{"compound": "lone Pd atom on a substrate-free pristine 1H-NbS₂ single layer", "method": "r2SCAN+rVV10 on rev-vdW-DF2 geometries", "remark": "this method missed its lab check; noisy, as this method makes the sheet falsely magnetic", "binding energy (at its deepest site, against the free atom, positive if bound) [eV]": 3.30, "energy relative to the free atom (at the transition state for passing through) [eV]": -0.01}
{"compound": "non-crystalline SiO₂ with 4.1 surface OH groups per square nanometer", "system": "reaction O-H* + WCl5 → O-WCl4* + HCl, 1.45 nm² surface unit cell", "method": "r2SCAN+rVV10", "remark": "not checked against measurements; one patch of a glass that a learned potential made; the slab has a lower form", "reaction energy (from the separated reactants to the adsorbed products) [eV]": -0.67, "reaction energy (from the separated reactants to the separated products) [eV]": -0.64, "reaction energy (from the separated reactants to the separated products, with the surface annealed) [eV]": -0.79, "desorption energy of the gaseous product [eV]": 0.02}
{"compound": "the gas-phase dissociative ionization e⁻ + SiH3(SH) → SiH3⁺ + SH + 2 e⁻", "method": "r2SCAN-D4//ωB97X-D3(BJ)", "remark": "not checked against measurements", "thermochemical threshold energy at 0 K [eV]": 11.90}
{"compound": "gas-phase reaction TaF4(hmds) → TaF4 + hmds", "system": "hmds: bis(trimethylsilyl)amido", "method": "a collision-limit estimate on PBE0-D3(BJ)", "remark": "not checked against measurements", "log10 of an upper bound on the high-pressure rate constant in s⁻¹ (200 °C)": -25.7, "log10 of an upper bound on the high-pressure rate constant in s⁻¹ (300 °C)": -17.5, "log10 of an upper bound on the high-pressure rate constant in s⁻¹ (400 °C)": -11.7}
{"compound": "unsaturated bond on a Ga atom bonded to three N atoms, close to the interface of Si₃N₄ on the polar faces of Al₀.₂₅Ga₀.₇₅N", "system": "0.6 Å into the Al0.25Ga0.75N from interface 1, the metal face, (0001), of Al0.25Ga0.75N against Si3N4, total charge 0, reaction: among the atoms of Ga• + HF, a step that breaks Al-H and N-H and forms H-H", "method": "RPBE", "remark": "one path at one site in one model; a more direct path may be much lower; a carrier stays in the bands, so the reacting atoms have another charge; not checked against measurements", "forward barrier [eV]": 0.84, "reverse barrier [eV]": 0.04}
{"compound": "gas-phase abstraction from RhH(CO)₄ by atomic hydrogen to form Rh(CO)₄ and H₂", "method": "ωB97X-D3(BJ)", "Hirshfeld charge on the Rh in the first product [e]": 0.12, "H-H distance (new bond in the second product) [Å]": 0.76, "H-H Mayer bond order (new bond in the second product)": 1.00}
{"compound": "bare cubic TaN(100), distorted", "system": "O atom (bonded to H and C, and to Ta of the surface) of intact adsorbed acetic acid, coverage 0.65 per nm²", "method": "RPBE ΔSCF on r2SCAN+rVV10 geometries", "remark": "not checked against measurements; the thin slab distorts; the surface is metastable, as it has a lower form; the slab is probably too thin, so it may be 0.4 eV off; at best metastable, as a reacted form is lower", "core-level O 1s binding-energy shift (relative to O bonded to H and C in gaseous AcOH, after adding the adsorbate-free surface's work function) [eV]": -3.28}
{"compound": "fragmentation of surface-bound Mo(NH)F₄ into surface-bound MoF₄ and NH on the (001) face of beta-Mo₂N terminated by molybdenum and nitrogen", "method": "optB88-vdW//rev-vdW-DF2", "remark": "this method puts whole depositions too far uphill", "reaction energy (each species adsorbed separately) [eV]": -0.13}
{"compound": "In-Ga-Zn oxide (amorphous, 1:1:2 metal atomic ratio)", "system": "O atom (bonded to 1 In and 2 Ga at 1.81 to 2.13 Å), pristine, quenched model 2", "method": "HSE06 on r2SCAN geometries", "remark": "such values missed their lab check; a learned potential made the glass", "quadrupole coupling C_Q of ¹⁷O [MHz]": 6.34}
{"compound": "amorphous Al₂O₃ on an amorphous InGaZnO₄ substrate", "system": "In atom (bonded to 6 O at 2.05 to 2.38 Å; 3.5 Å into the amorphous InGaZnO4 from the interface) in a stack", "method": "HSE06", "remark": "one small model of the interface", "intrinsic-atomic-orbital (IAO) charge of In (ground state) [e]": 1.18}
{"compound": "ZnInGaO₄ (zinc indium gallium oxide)", "space_group": "R3m", "system": "Sn_Ga defect", "method": "HSE06 + a hydrogenic model with r2SCAN's band mass", "remark": "the host's gap may be too narrow; this method missed its lab check", "transition level above valence band (+1/0) [eV]": 3.01, "transition level below conduction band (+1/0) [eV]": 0.03}
{"compound": "rutile TiO2", "space_group": "P42/mnm", "system": "Cl on O's site", "method": "r2SCAN", "unpaired electrons (charge +1)": 0.0, "unpaired electrons (charge 0)": 1}